Simulation summary

the gas-phase reaction GeH3(iBu) → GeH4 + Me2C=CH2 by ωB97M(2)//PBE0-D3(BJ) (remark: not checked against measurements) => ΔH$_{rxn}$ at 298 K 92.0 kJ/mol
the gas-phase reaction SiH2I2 → SiH2I + I by ωB97M-V//PBE0-D3(BJ) (remark: not checked against measurements) => Δ$_{r}$H(298 K) 292.3 kJ/mol
the gas-phase reaction AlMe2(O2CH) → AlHMe2 + CO2 by CCSD(T)//PBE0-D3(BJ) (remark: not checked against measurements) => ΔH$_{rxn}$ at 298 K 188.2 kJ/mol
the gas-phase reaction B(OiPr)3 → B(OH)(OiPr)2 + propene by ωB97M-V//PBE0-D3(BJ) (remark: not checked against measurements) => ΔH$_{rxn}$ at 298 K 64.9 kJ/mol, reaction Gibbs energy, Δ$_{r}$G, at T = 298 K and p = 1 bar 7 kJ/mol, reaction Gibbs energy, Δ$_{r}$G, at T = 500 K and p = 1 bar -34 kJ/mol, reaction Gibbs energy, Δ$_{r}$G, at T = 700 K and p = 1 bar -75 kJ/mol